First-principles data

| Formula | Space group | System | Theory | Result |
|---|---|---|---|---|
| Ta2WMoN4 | P3m1 | - | LDA | density of states within about 0.4 eV of the Fermi level 0.301 states/eV per atom |
| Ca2BiO4 | I41/amd | - | r2SCAN | density of states within about 0.4 eV of the Fermi level 0.347 states/eV per atom |
| Ta2W3C5 | P-6m2 | neutral W vacancy (site 2 of 2), 40-atom cell | r2SCAN+rVV10 | density of states within about 0.4 eV of the Fermi level 0.411 states/eV per atom |
| Li2CuAs | Cmcm | - | PBEsol | density of states within about 0.4 eV of the Fermi level 0.081 states/eV per atom; shear modulus (Hill average) 30.46 GPa; Young's modulus (Hill average) 74.27 GPa; Poisson's ratio (Hill average) 0.219; longitudinal speed of sound in a polycrystal 4.562 km/s; transverse speed of sound in a polycrystal 2.736 km/s |
| Zr5Ni2 | C2/c, #15 | - | PBEsol | density of states within about 0.4 eV of the Fermi level 1.184 states/eV per atom; shear modulus (Hill average) 25.31 GPa; Young's modulus (Hill average) 70.47 GPa; Poisson's ratio (Hill average) 0.392; longitudinal speed of sound in a polycrystal 4.477 km/s; transverse speed of sound in a polycrystal 1.887 km/s |
| KB6 | Pm-3m, #221 | selenium atom occupying a boron lattice site (Se_B), 1 out of 24 | MS2 | density of states within about 0.4 eV of the Fermi level 0.112 states/eV per atom |
| Ti3ZnN | P6_3/mmc, #194 | - | HSE06 | density of states within about 0.4 eV of the Fermi level 0.282 states/eV per atom |
| Sc3SiC | Pm-3m, #221 | aluminum atom occupying a silicon lattice site (Al_Si), 1 out of 7 | HSE06 | density of states within about 0.4 eV of the Fermi level 0.351 states/eV per atom |
| Zr3In | I4/mmm, #139 | neutral indium-on-zirconium antisite defect (In_Zr) (site 1 of 2), supercell size: 36 atoms | r2SCAN | density of states within about 0.4 eV of the Fermi level 0.881 states/eV per atom |
| La2Pd3RuGe4 | P-4m2, #115 | neutral germanium vacancy (V_Ge) (site 1 of 3), supercell size: 30 atoms | optB88-vdW | density of states within about 0.4 eV of the Fermi level 0.547 states/eV per atom |
| HfB2 | P-3m1, #164 | - | r2SCAN | density of states within about 0.4 eV of the Fermi level 0.086 states/eV per atom |
| B2 RhAl | Pm-3m | - | TM | density of states within about 0.4 eV of the Fermi level 0.325 states/eV per atom |